C<sub>6</sub>N<sub>4</sub> (P2<sub>1</sub>/c, No. 14) / r2SCAN+D4 / bulk elastic modulus: 9 GPa
Na<sub>6</sub>CeO<sub>5</sub> (I4mm, No. 107) / DFT (r2SCAN) / bulk elastic modulus: 66 GPa